{"formula": "trigonal CW2", "sg": "P-31m, trigonal", "case": "Ti interstitial", "xc": "optB86b-vdW on r2SCAN geometries", "remark": "not checked against measurements", "solution energy of Ti relative to bulk Ti [eV]": 3.91}
{"formula": "CoSi2", "sg": "Fm-3m", "case": "interstitial Na", "xc": "PBEsol on r2SCAN geometries", "remark": "not checked against measurements", "solution energy of Na relative to bulk Na [eV]": 2.99}
{"formula": "interstitial Li atom in OSG (SiCOH) with two methyl groups per three Si atoms", "case": "charge +1, Fermi level at mid-gap, mean over cells' lowest sites", "xc": "DD-PBE0 on r2SCAN geometries", "remark": "not checked against measurements; the glass is a bond-switching model", "solution energy referenced to the isolated Li atom [eV]": -3.62}
{"formula": "low-density amorphous SiO2", "case": "one CO molecule, at one cell's lowest site, centred 3.05 Å from the nearest atom of the undisturbed glass, closest contact C to O 2.93 Å", "xc": "rev-vdW-DF2 on r2SCAN+rVV10 geometries", "remark": "not checked against measurements; the glass is a bond-switching model", "solution energy E_sol (gas-phase reference, negative = bound) [eV]": -0.23}